Simulation summary

We ran r²SCAN ΔSCF on r²SCAN+rVV10 geometries on an N atom (bonded to 2 C and Hf; one of 2 alike) of intact adsorbed Hf(NMe2)4 on Mo(110) slab with a p(2×1) array of O adatoms in threefold-coordinated hollows (½ monolayer) (coverage 0.89 per nm²) (remark: not checked against measurements; partly dissociated, with a bond stretched by over 18%; at best metastable, as a reacted form is lower) and found that its N 1s BE shift (initial-state only, adsorbate-free surface WF added, vs. N bound to 2 C and Hf in Hf(NMe2)4 gas) is 1.49 eV.

When an N atom (bonded to 2 C and Si, and to Ti of the surface; one of 2 alike) of intact adsorbed SiMe2(NMe2)2 on bare TiN (100) substrate (coverage 0.86 per nm²) is calculated with r²SCAN ΔSCF on r²SCAN+rVV10 geometries (remark: not checked against measurements), the initial-state part of the N 1s shift (relative to N bonded to 2 C and Si in gaseous SiMe2(NMe2)2, after adding the adsorbate-free surface's work function) is 1.85 eV.

When an N atom (in C7H20NSi, which has no bond to the surface; bonded to H, 2 C and Si) of reacted SiMe3(NEt2) (turned into C7H20NSi (with H from the slab, with no bond to the surface)) on Ru(0001) surface with a monolayer of hydrogen adsorbed at fcc hollow sites (coverage 0.99 per nm²) is calculated with r²SCAN ΔSCF on r²SCAN+rVV10 geometries (remark: not checked against measurements; other products may be lower), the initial-state part of the N 1s shift (relative to N bonded to 2 C and Si in gaseous SiMe3(NEt2), after adding the adsorbate-free surface's work function) is 5.16 eV.